First-principles data

gas-phase oxidative-addition pathway from Ru(CO)4 + HBr to RuHBr(CO)4; ωB97X-D3(BJ); q(Ru) (Hirshfeld, reactant 1): 0.13 e; internuclear distance of the reacting Br–H bond in the second reactant: 1.42 Å; Mayer bond order of the reacting Br-H bond in the second reactant: 0.99; Hirshfeld charge at the Br center of the second reactant: -0.10 e
gas-phase oxidative addition Ru(chd)(CO)2 + HF → RuH(chd)F(CO)2, chd: 1,3-cyclohexadiene; ωB97X-D3(BJ); q(Ru) (Hirshfeld, reactant 1): 0.30 e; internuclear distance of the reacting F–H bond in the second reactant: 0.93 Å; Mayer bond order of the reacting F-H bond in the second reactant: 0.97; Hirshfeld charge at the F center of the second reactant: -0.22 e